First-principles data

crystal	space group	system	method	lowest zone-centre optic mode frequency (negative when imaginary) [1/cm]
NbVN2	Pmm2	-	r2SCAN meta-GGA	262.0
InGa3Se4	P3m1	-0.5% biaxial strain in the (0001) plane	PBE+D3(BJ)	19.98
ZnAl2HfO6	P-3m1	-	PBE+D3(BJ)	47.70
ZnZrI6	R3	-	DFT-LDA	46.73